{"formula": "pristine NiSi(010) in the Pnma setting with b as the smallest lattice parameter", "case": "surface Si atom (bonded to H, 4 Ni and Si; 0.2 Å above the adsorbate-free surface's top heavy atom) beside reacted PH3 (split into PH2 (on Si) and H (on Si)), coverage 0.89 per nm²", "xc": "RPBE ΔSCF on r²SCAN+rVV10 geometries", "remark": "its lab check passed, but had no case like this; the thin slab distorts; the surface is metastable, as it has a lower form; other products may be lower", "Si 2p3/2 binding energy (referenced to the Fermi level, calibrated to one measured line) [eV]": 99.28, "XPS chemical shift of Si 2p3/2 from the substrate component [eV]": -0.40}
{"formula": "dimerized Si(100) (2×1) with a monolayer of H, one on each dimer atom", "case": "surface Si atom (bonded to 3 Si, and to O of the adsorbate; level with the adsorbate-free surface's top heavy atom) beside reacted acetylacetone (enol) (turned into C5H9O2 (with H from the slab, on Si)), coverage 0.85 per nm²", "xc": "HSE06 ΔSCF on r²SCAN+rVV10 geometries", "remark": "other products may be lower", "silicon 2p3/2 ionisation energy referred to the adsorbate-free surface's vacuum level after calibration against a single measured line [eV]": 104.81, "XPS chemical shift of Si 2p3/2 from the substrate component [eV]": 0.90}
{"formula": "α-cristobalite SiO2(101) with 4.9 Q³ silanols/nm²", "case": "Si atom (in C2H8NSi; bonded to 2 H and N, and to O of the surface) of the adsorbed product of the step O-SiH2(NEt2)* → O-SiH2(NHEt)* + CH2=CH2 (earlier: SiH2(NEt2)2 binds at O-H and loses NEt2 as HNEt2), coverage 0.61 per nm²", "xc": "r²SCAN ΔSCF on r²SCAN+rVV10 geometries", "remark": "its lab check passed, but had no case like this; the product may have lower forms", "silicon 2p3/2 ionisation energy referred to the adsorbate-free surface's vacuum level after calibration against a single measured line [eV]": 107.49, "XPS chemical shift of Si 2p3/2 from the substrate component [eV]": -1.15, "initial-state component of the Si 2p3/2 binding energy shift with respect to the substrate line [eV]": -1.09, "final-state contribution to the Si 2p3/2 core-level shift relative to the substrate peak [eV]": -0.06}
{"formula": "β-Si3N4(0001) termination carrying 6.0 NH2 + 6.0 NH per nm²", "case": "Si atom (in Cl4H2NSi2; bonded to N, Cl and Si, and to N of the surface) of the adsorbed product of the step N-Si(SiCl3)Cl2* + NH3 → N-Si(SiCl3)Cl(NH2)* + HCl (earlier: Si2Cl6 binds at N-H and loses Cl as HCl; SiCl3 = trichlorosilyl), coverage 0.67 per nm²", "xc": "r²SCAN ΔSCF on r²SCAN+rVV10 geometries", "remark": "its lab check passed, but had no case like this; the product may have lower forms", "silicon 2p3/2 ionisation energy referred to the adsorbate-free surface's vacuum level after calibration against a single measured line [eV]": 105.76, "XPS chemical shift of Si 2p3/2 from the substrate component [eV]": 1.09, "initial-state component of the Si 2p3/2 binding energy shift with respect to the substrate line [eV]": 0.96, "final-state contribution to the Si 2p3/2 core-level shift relative to the substrate peak [eV]": 0.13}
{"formula": "TiSi2(001) (Strukturbericht C54, clean surface)", "case": "surface Si atom (bonded to 3 Si and 4 Ti, and to O of the adsorbate; level with the adsorbate-free surface's top heavy atom) beside intact adsorbed EtCOOH, coverage 0.64 per nm²", "xc": "RPBE ΔSCF on r²SCAN+rVV10 geometries", "remark": "its lab check passed, but had no case like this; the thin slab distorts; the surface is metastable, as it has a lower form; a bond of the surface opens", "Si 2p3/2 binding energy (referenced to the Fermi level, calibrated to one measured line) [eV]": 99.86, "XPS chemical shift of Si 2p3/2 from the substrate component [eV]": 0.78}
{"formula": "clean (0001) face of Al2O3 in the alpha phase", "case": "Si atom (in Cl5Si2; bonded to 3 Cl and Si) of reacted Si2Cl6 (split into Cl5Si2 (on Al and O) and Cl (on Al)), coverage 0.73 per nm²", "xc": "r²SCAN ΔSCF on r²SCAN+rVV10 geometries", "remark": "its lab check passed, but had no case like this; other products may be lower", "silicon 2p3/2 ionisation energy referred to the adsorbate-free surface's vacuum level after calibration against a single measured line [eV]": 107.39}
{"formula": "Ir(111)-(2×2) with 0.25 ML of O in fcc sites", "case": "Si atom (in Cl2Si; bonded to 2 Cl, and to O and Ir of the surface) of reacted SiHCl3 (split into Cl2Si (on Ir and O), H (on O) and Cl (on Ir)), coverage 0.98 per nm²", "xc": "r²SCAN ΔSCF on r²SCAN+rVV10 geometries", "remark": "its lab check passed, but had no case like this; other products may be lower", "Si 2p3/2 binding energy (referenced to the Fermi level, calibrated to one measured line) [eV]": 101.38}
{"formula": "bare (110) face of NiAl", "case": "Si atom (bonded to H and 3 C) of intact adsorbed SiHMe3, coverage 1.08 per nm²", "xc": "PBEsol ΔSCF on r²SCAN+rVV10 geometries", "remark": "its lab check passed, but had no case like this", "Si 2p3/2 binding energy (referenced to the Fermi level, calibrated to one measured line) [eV]": 100.17}
{"formula": "clean Si-Co-Si trilayer-terminated CoSi2(111)", "case": "Si atom (bonded to H and 3 N) of intact adsorbed SiH(NMe2)3, coverage 0.91 per nm²", "xc": "RPBE ΔSCF on r²SCAN+rVV10 geometries", "remark": "its lab check passed, but had no case like this; at best metastable, as a reacted form is lower; the hole is probably overscreened in this small cell", "Si 2p3/2 binding energy (referenced to the Fermi level, calibrated to one measured line) [eV]": 102.35, "XPS chemical shift of Si 2p3/2 from the substrate component [eV]": 2.85}
{"formula": "pristine Ru(0001)", "case": "Si atom (in C2H6FSi; bonded to F and 2 C, and to Ru of the surface) of reacted SiMe3F (split into C2H6FSi (on Ru) and CH3 (on Ru)), coverage 0.99 per nm²", "xc": "RPBE ΔSCF on r²SCAN+rVV10 geometries", "remark": "its lab check passed, but had no case like this; other products may be lower", "Si 2p3/2 binding energy (referenced to the Fermi level, calibrated to one measured line) [eV]": 100.42}
{"formula": "(-111)-oriented monoclinic HfO2 after surface hydroxylation (2.3 × 10¹⁴ terminal and 2.3 × 10¹⁴ bridging OH groups/cm²)", "case": "Si atom (bonded to 2 H and Si, and to O of the surface) of intact adsorbed Si2H6, coverage 0.76 per nm²", "xc": "r²SCAN ΔSCF on r²SCAN+rVV10 geometries", "remark": "its lab check passed, but had no case like this", "silicon 2p3/2 ionisation energy referred to the adsorbate-free surface's vacuum level after calibration against a single measured line [eV]": 105.72}
{"formula": "bare (100) face of TiN", "case": "Si atom (bonded to 3 H and N, and to N of the surface) of intact adsorbed trisilylamine, coverage 0.86 per nm²", "xc": "r²SCAN ΔSCF on r²SCAN+rVV10 geometries", "remark": "its lab check passed, but had no case like this; at best metastable, as a reacted form is lower", "Si 2p3/2 binding energy (referenced to the Fermi level, calibrated to one measured line) [eV]": 101.85}
{"formula": "GaN(10-10), with one NH2 on each top Ga and one H on each top N", "case": "Si atom (in C3H9Si; bonded to 3 C, and to N of the surface) of the adsorbed product of the step N-H* + SiMe3(NMe2) → N-SiMe3* + HNMe2, coverage 1.01 per nm²", "xc": "PBEsol ΔSCF on r²SCAN+rVV10 geometries", "remark": "its lab check passed, but had no case like this; the product may have lower forms", "silicon 2p3/2 ionisation energy referred to the adsorbate-free surface's vacuum level after calibration against a single measured line [eV]": 104.57}